Computed values

At the r2SCAN+rVV10 level, the polar Pca2₁ phase of HfO2 with 3.12 cat.% Ca and compensating vacancies on 1.56% of O sites ((001) film, biaxial strain ε = +2%, one quasi-random cation arrangement in a Hf31CaO63 cell) shows an effective number of nearest neighbors of Ca of 5.9, a mean bond length at Ca sites of 2.317 Å, an effective number of nearest neighbors of Hf of 6.6, a mean bond length at Hf sites of 2.140 Å, an effective number of nearest neighbors of O of 3.3 and a mean bond length at O sites of 2.142 Å.